Computed values

Within r2SCAN, a near-interface carbon interstitial in Al₂O₃/4H-SiC(0001) (0.5 Å into a-Al₂O₃ from interface 2 (C-face 4H-SiC(0001̄)/Al₂O₃), coordinated by 1 C and 3 Si in charge state +2, by 2 Al, 1 C and 1 Si in charge state -4) (remark: one site in one model; includes a wider rearrangement of the stack; involves a charge that breaks a bond of the interface's own; not converged with the cell's size; the same calculation in HSE06 missed its lab check) is found to have a thermodynamic transition level ε(0/-2) relative to the 4H-SiC valence band maximum of 1.01 eV.

Within HISS, C substituting for Si close to the interface of SiO₂ with the polar 4H-SiC surfaces (4H-SiC(0001̄) C-face/SiO₂, interface no. 2, 1.4 Å on the semiconductor side) (remark: one site in one model; a metastable level in HSE06; the same calculation in HSE06 missed its lab check) is found to have a thermodynamic transition level ε(+1/0) relative to the 4H-SiC valence band maximum of 0.20 eV.